Simulation summary

GGA-PBEsol predicts that Re3Ru (Imm2) has an average volume per atom of 14.2 A^3/atom. MS0 gives PdNi2AuIn2 (Cmmm) an average DOS within approximately ±0.2 eV of the Fermi level of 0.596 states/eV per atom. DFT-LDA gives FeO (iron(II) oxide) (I4/mmm, #139) (remark: not the ground state) a calculated band gap of 0.00 eV. rVV10 gives C<sub>20</sub>H<sub>18</sub> (C2, #5) (at a pressure of 4.5 GPa) a calculated lowest direct bandgap of 2.910 eV. GGA-PBEsol predicts that Fe<sub>2</sub>MnNi<sub>5</sub>Pt<sub>2</sub> (P4/mmm, #123) (ε = +1% along [100], all other strain components zero) has an average DOS within approximately ±0.2 eV of the Fermi level of 1.278 states/eV per atom, a spin polarization around the Fermi energy of -27.83 %, a max. atomic spin moment m<sub>s</sub> of 3.224 μ_B, an elastic strain energy of 1.179 meV atom⁻¹ and a stress along the uniaxial loading direction (positive for tension) of 3.394 GPa. GAM gives In2Al2NAs3 (P3m1) a ΔE<sub>f</sub> of 0.26 eV atom⁻¹. GGA-PBEsol predicts that Al<sub>5</sub>CuIrTi (P3m1, #156) ((0001)-plane biaxial strain: +2%) has an average volume per atom of 15.6 A^3/atom. DFT-LDA predicts that FeNi (Pm-3m, #221) has an average DOS within approximately ±0.2 eV of the Fermi level of 1.640 states/eV per atom, an avg. Fermi velocity v<sub>F</sub> of 2.515 10⁵ m/s, a spin polarization around the Fermi energy of -79.62 % and a max. atomic spin moment m<sub>s</sub> of 2.664 μ_B. Measurements on Fe0.5Ni0.5 (alloy, Fm-3m) find an ordered moment of 2.54 μB (single crystal, for Fe, 300 K, disordered, neutron scattering). OFR2 predicts that BaFeO<sub>6</sub>Sb (P312, #149) (FM) has a max. atomic spin moment m<sub>s</sub> of 2.286 μ_B. MS-B86bl predicts that NbC2 (P6/mmm) (on the lattice of NbB2) has an average DOS within approximately ±0.2 eV of the Fermi level of 0.498 states/eV per atom and an avg. Fermi velocity v<sub>F</sub> of 7.752 10⁵ m/s. evGW0@PBEsol predicts that BaNa<sub>2</sub>Nb<sub>2</sub>O<sub>7</sub> (I4/mmm, #139) has a calculated lowest direct bandgap of 3.726 eV. HSE06+D3 gives C6H10ClNPbS2 (P-1) (remark: doubtful) a hole effective mass (harmonic mean over directions) of 2.525 mₑ. PET-OMat-S (machine-learned potential) gives LiRhSi<sub>2</sub> (P2<sub>1</sub>/m, #11) (remark: doubtful) a ΔE<sub>f</sub> of -0.44 eV atom⁻¹. HSEsol gives Al<sub>5</sub>PRu<sub>6</sub> (Immm, #71) a calculated band gap of 0.00 eV. r²SCAN gives AgAu<sub>2</sub>BiCa<sub>4</sub> (R-3m, #166) an average volume per atom of 26.6 A^3/atom. r2SCAN+D3(BJ) predicts that Ag<sub>4</sub>F<sub>2</sub>Te (I4/mmm, #139) has an average volume per atom of 22.9 A^3/atom. r²SCAN predicts that CGeSn (Imma, #74) (remark: doubtful: the cells may differ in a second way, such as a distortion that only some of them made, so their differences needn't come from the stated change) has an average DOS within approximately ±0.4 eV of the Fermi level of 0.247 states/eV per atom. HSE gives Mg2Cd3Se5 (I-4m2) a lattice constant a of 4.298 Å, a lattice parameter c of 30.22 Å, a density of 4.645 g/cm3 and a mean nearest-neighbour distance of 2.612 Å. BEEF-vdW gives Co<sub>3</sub>Fe<sub>4</sub>Pd (I4/mmm, #139) an average DOS within approximately ±0.2 eV of the Fermi level of 0.747 states/eV per atom, a spin polarization around the Fermi energy of -65.68 % and a max. atomic spin moment m<sub>s</sub> of 2.753 μ_B. GGA-PBEsol gives MgPd<sub>2</sub>Ta (Cmmm, #65) an average volume per atom of 15.7 A^3/atom. PBE0 predicts that Hg<sub>5</sub>MgSeTe<sub>5</sub> (P3m1, #156) has a calculated lowest direct bandgap of 0.813 eV. AM05 predicts that CrHf<sub>2</sub>Zn (P4/mmm, #123) has an average volume per atom of 16.7 A^3/atom. PBEsol+D3 gives C<sub>22</sub>H<sub>32</sub>Te<sub>4</sub> (P-1, #2) a hole effective mass (harmonic mean over directions) of 1.194 mₑ. MACE-MPA-0 (machine-learned potential) gives Mn6CAs2 (P-31m) (at 10 GPa) a B<sub>0</sub> of 205 GPa.